Calculated properties

Q: What does HSE (25% exact exchange in Si, 33% in Ge) defect energies with mass action give for Ge, doped with 10^20 cm⁻³ Ga, grown at 900 °C (remark: in holes, at the solubility limit)?
A: The log₁₀(doping limit/cm⁻³) is 20.72.